{"compound": "HgMgS2", "space_group": "C2/m", "method": "DFT (r2SCAN)", "mean atomic volume [Å³/atom]": 22.2}
{"compound": "SnY2La", "space_group": "P4/mmm", "method": "DFT (r2SCAN)", "E_form [eV atom⁻¹]": -0.36}